DFT results

At the rSCAN level, KAgO2 (C2/m) (remark: doubtful: it includes the strain energy of another functional's geometry) shows a total energy with respect to the Pmmm structure of 11.19 meV per atom.
At the HISS+SOC level, Hf₂ZnAl (#123) (remark: doubtful: it includes the strain energy of another functional's geometry) shows a total energy with respect to the Pmmm structure of 5.15 meV per atom.